| Compound | Symmetry | Case | Method | Remark | Result | observed |
|---|---|---|---|---|---|---|
| tetragonal ruthenium aluminum silicide (Ru2AlSi) | P4/mmm, #123 | (1 1 0) surface, 8.3 Å thick layer | rVV10 | doubtful | density of states within about 0.2 eV of the Fermi level 0.627 states/eV per atom | - |
| hexagonal Hf4GePN2 | P-6m2, #187 | neutral vacancy on the P sublattice, relative to the pure elements, supercell of 32 atoms | DFT (LDA) | doubtful: it includes the strain energy of another functional's geometry | defect formation energy 3.67 eV | - |
| orthorhombic La2Au4AgGa3 intermetallic | C222, #21 | Li on the Au site (site 2 of 3), 1 in every 12 substituted | DFT-PBEsol | - | substitution energy 0.29 eV | - |
| Ta3NbIr5 | Imm2 | - | TM | doubtful: the cells may differ in a second way, such as a distortion that only some of them made, so their differences needn't come from the stated change | density of states within about 0.4 eV of the Fermi level 0.565 states/eV per atom | - |
| monoclinic Pb3S2Se | P2_1/m, #11 | - | DFT-HSE06 | - | volume 27.6 Å³/atom | - |
| Zr2PtPd5 | Pbam | neutral Zr vacancy, 32-atom cell, from the pure elements | DFT-PBEsol | - | defect formation energy 3.69 eV | - |
| orthorhombic Fe6PdNi5 intermetallic | Cmmm, #65 | - | DFT-r2SCAN | - | lowest optical phonon at the zone centre (negative if imaginary) 123.4 cm⁻¹ | - |
| hexagonal cobalt metal | P6/mmm, #191 | (11-20) surface, 9.7 Å thick layer | DFT-HSE06 | - | work function 4.61 eV | Co (hcp, P63/mmc): work function 5 eV |